{"compound": "cubic gallium arsenide", "system": "O_As-Si_Ga pair, charge 0, Cs symmetry, local vibrational mode: the highest of 4, shared by the defect's O and Si", "method": "r²SCAN", "isotope shift of the harmonic wavenumber (³⁰Si in place of ²⁸Si at the defect's Si) [cm-1]": -10.0, "isotope shift of the harmonic wavenumber (¹⁸O in place of ¹⁶O at the defect's O) [cm-1]": -32.9}
{"compound": "2H-tungsten disulfide", "system": "N_S-H_i pair, 2H polytype, at the measured lattice, charge 0, C3v symmetry, local vibrational mode: the 4th highest of 4, 2-fold degenerate", "method": "r²SCAN", "isotope shift of the harmonic wavenumber (D in place of the defect's H) [cm-1]": -42.5, "harmonic H/D wavenumber ratio (D in place of the defect's H)": 1.084, "isotope shift of the harmonic wavenumber (¹⁵N in place of ¹⁴N at the defect's N) [cm-1]": -15.7}
{"compound": "zinc-blende gallium antimonide", "system": "H_i-H_i pair, charge 0, C1 but nearly Cs symmetry, local vibrational mode: the 2nd highest of 4, mainly a rattling of the whole H2 molecule", "method": "r²SCAN", "remark": "less sure, as it changed much with one k-point", "isotope shift of the harmonic wavenumber (D in place of H at both of the defect's H) [cm-1]": -175.7, "harmonic H/D wavenumber ratio (D in place of H at both of the defect's H)": 1.406}
{"compound": "wurtzite ZnO", "space_group": "P63mc", "system": "N on O's site next to S on O's site, charge +2, C1 symmetry, local vibrational mode: the highest of 4, shared by the defect's S and N", "method": "r²SCAN", "remark": "its lab check passed, but had no case like this", "isotope shift of the harmonic wavenumber (¹⁵N in place of ¹⁴N at the defect's N) [cm-1]": -17.2, "isotope shift of the harmonic wavenumber (³⁴S in place of ³²S at the defect's S) [cm-1]": -5.9}
{"compound": "cuprite cuprous oxide", "system": "V_Cu-H_i pair, charge 0, C3v symmetry, local vibrational mode: the 3rd highest of 5, mostly of atoms other than the defect's H, in a phonon gap", "method": "r²SCAN", "remark": "its lab check passed, but had no case like this; may depend on the cell's size and k-points", "isotope shift of the harmonic wavenumber (D in place of the defect's H) [cm-1]": -6.6, "harmonic H/D wavenumber ratio (D in place of the defect's H)": 1.014}
{"compound": "α-quartz germanium dioxide", "space_group": "P3121", "system": "F_O-H_i pair, charge 0, C1 symmetry, local vibrational mode: the 2nd highest of 3, mainly a stretch of Ge-F, in a phonon gap", "method": "r²SCAN", "remark": "its lab check passed, but had no case like this", "isotope shift of the harmonic wavenumber (D in place of the defect's H) [cm-1]": -2.8, "harmonic H/D wavenumber ratio (D in place of the defect's H)": 1.004}
{"compound": "sphalerite zinc selenide", "system": "N_Se-V_Se pair, charge -1, Cs symmetry, local vibrational mode: the 2nd highest of 4", "method": "r²SCAN", "remark": "the structure may be metastable in r2SCAN", "isotope shift of the harmonic wavenumber (¹⁵N in place of ¹⁴N at the defect's N) [cm-1]": -16.6}
{"compound": "α-alumina", "space_group": "R-3c", "system": "Y_Al-O_i pair, charge 0, C1 symmetry, local vibrational mode: the highest of 2, mainly a stretch of O-O", "method": "r²SCAN", "remark": "its lab check passed, but had no case like this", "isotope shift of the harmonic wavenumber (¹⁸O in place of ¹⁶O at the defect's O) [cm-1]": -33.3, "isotope shift of the harmonic wavenumber (¹⁸O in place of ¹⁶O at an O 1.42 Å from the defect's O) [cm-1]": -24.5}
{"compound": "monoclinic zirconia", "space_group": "P21/c", "system": "Mg_Zr-N_O pair, charge +3, at a 3-fold site of O, C1 symmetry, local vibrational mode: the 3rd highest of 3", "method": "r²SCAN", "remark": "its lab check passed, but had no case like this", "isotope shift of the harmonic wavenumber (¹⁵N in place of ¹⁴N at the defect's N) [cm-1]": -4.4}
{"compound": "bixbyite indium oxide", "system": "Ti_In-O_i pair, charge +2, C1 symmetry, local vibrational mode: the only one found about its light atoms, mainly a stretch of O-O", "method": "r²SCAN", "remark": "its lab check passed, but had no case like this; further local modes may be missing", "isotope shift of the harmonic wavenumber (¹⁸O in place of ¹⁶O at the defect's O) [cm-1]": -30.0, "isotope shift of the harmonic wavenumber (¹⁸O in place of ¹⁶O at an O 1.34 Å from the defect's O) [cm-1]": -29.0}
{"compound": "ferroelectric orthorhombic hafnium oxide", "system": "Ta_Hf-H_i pair, charge 0, C1 symmetry, local vibrational mode: the 2nd highest of 3", "method": "r²SCAN", "isotope shift of the harmonic wavenumber (D in place of the defect's H) [cm-1]": -344.6, "harmonic H/D wavenumber ratio (D in place of the defect's H)": 1.364}
{"compound": "wurtzite gallium nitride", "system": "In_Ga-Si_Ga pair, charge +1, C1 symmetry, local vibrational mode: the highest of 7, mainly a stretch of N-Si", "method": "r²SCAN", "isotope shift of the harmonic wavenumber (³⁰Si in place of ²⁸Si at the defect's Si) [cm-1]": -5.2, "isotope shift of the harmonic wavenumber (¹⁵N in place of ¹⁴N at an N 1.76 Å from the defect's Si) [cm-1]": -17.1}